First-principles data

| Compound | System | Functional | Remark | Infrared intensity (per cell, field normal to the surface) [km/mol] |
|---|---|---|---|---|
| Si(001)-2×1 with adsorbed H on all spectator sites | band of the antisymmetric deformation of GeH3 bonded to Ge (2 modes per cell) at the reacting site after the step GeH4(g) → GeH3* + H* (at the two atoms of one dimer (bare Si and bare Ge)), 2.4 nm² surface cell | PBEsol | not checked against measurements; the product may have lower forms | 2.8 |